First-principles data

layered hexagonal MgMoN2 was studied in r2SCAN, where its square root of the per-axis mean-square displacement (MSD) of Mg at 0 K equals 0.046 Å, its square root of the per-axis mean-square displacement (MSD) of Mo at 0 K equals 0.026 Å and its square root of the per-axis mean-square displacement (MSD) of N at 0 K equals 0.047 Å.